First-principles data

At the HSE06 ΔSCF on r2SCAN+rVV10 geometries level, an F atom (bonded to W; one of 6 alike) of intact adsorbed WF6 on MgO(111) (hydroxylated, bridging OH: 13.1 nm⁻²) (at a coverage of 1.09/nm²) (remark: not checked against measurements; at best metastable, as a reacted form is lower; a bond of the surface opens; less sure, as electrons probably drifted into a level that the hole pulls down) shows a F 1s core-level shift (CLS) from the line of F bound to W in gas-phase WF6 of -6.23 eV.
At the HSE06 ΔSCF on r2SCAN+rVV10 geometries level, an F atom (in a molecule with no bond to the surface; bonded to Cl; F-Cl 1.63 Å) of intact adsorbed ClF3 on monoclinic HfO2 (-111) surface after fluorination (18.3 × 10¹⁴ F atoms/cm²) (at a coverage of 0.76/nm²) (remark: not checked against measurements; the surface is metastable, as it has a lower form; partly dissociated, with a bond stretched by over 18%; a bond of the surface opens; less sure, as electrons probably drifted into a level that the hole pulls down) shows an EB(F 1s) − EB(F 1s of gaseous ClF3, site bonded to Cl at 1.71 Å) of 1.92 eV.
According to HSE06 ΔSCF on r2SCAN+rVV10 geometries, an F atom (bonded to B, and to Ga of the surface) of intact adsorbed BF3 on pristine GaN(10-10) (at a coverage of 1.01/nm²) (remark: not checked against measurements; partly dissociated, with a bond stretched by over 18%) has a F 1s core-level shift (CLS) from the line of F bound to B in gas-phase BF3 of -4.12 eV.
At the PBEsol ΔSCF on r2SCAN+rVV10 geometries level, an F atom (bonded to 3 Zn of the surface) of reacted HF (split into F (on Zn) and H (on O)) on fluorinated wurtzite ZnO(10-10), with 11.9 F per nm² (coverage 0.75 per nm²) (remark: not checked against measurements; the surface is metastable, as it has a lower form; other products may be lower) shows a F 1s core-level shift (CLS) from the line of F bound to H in gas-phase HF of -2.98 eV.